Calculated properties

[HSE06 hybrid DFT] 4H-carborundum, missing silicon atom next to chlorine replacing carbon (v_{Si}–Cl_{C}), 4H polytype, charge +1, spin 1, on the hexagonal site of Si and the quasi-cubic site of C, about Cs symmetry, nucleus: C with 3 Si at 1.82 to 1.83 Å, 3.33 Å from the atom with the most spin: smallest-magnitude principal component of the carbon-13 HFC tensor = 36.7 MHz, ¹³C hyperfine tensor eigenvalue with the second-largest absolute value = 37.8 MHz, largest-magnitude principal component of the carbon-13 HFC tensor = 94.7 MHz, core-polarization correction to the ¹³C Fermi-contact hyperfine coupling = -21.8 MHz